Calculated properties

Within r2SCAN+U+rVV10 shifted to the HSE06 gap, NiVBr6 in P-31m is found to have an index of refraction at 589 nm for light polarized perpendicular to the c-axis of 1.82 and an index of refraction along c at a wavelength of 589 nm of 0.57.

Within DFT-r2SCAN, Ir3InAl2 in P4/mmm is found to have a V/N of 14.6 Å^3/atom.

CuInGa3 in P21/m was studied in DFT-r2SCAN, where its real part of the dielectric function at 633 nm equals -38 and its imaginary permittivity ε″ at 633 nm equals 30.

Within r2SCAN+rVV10, C19H14N2O2 in P-1 is found to have a V/N of 9.9 Å^3/atom.

IrPt3B2 in C2/m was studied in DFT-r2SCAN, where its E_form equals -0.24 eV atom⁻¹.

Mn4(C2O4)(PO4)2·2H2O in P21/c was studied in r2SCAN+U+rVV10, where its electric field gradient Vzz at C equals 3.61 ×10²¹ V/m², its EFG asymmetry parameter η at the C site equals 0.32, its electric field gradient Vzz at P equals -1.41 ×10²¹ V/m² and its EFG asymmetry parameter η at the P site equals 0.54.

Ag3CrCl2F6 in C2/m was studied in DFT-HSE06, where its computed band-gap energy equals 0.00 eV.

Na2PdPtIn4 in Amm2 was studied in DFT-r2SCAN, where its V/N equals 22.0 Å^3/atom.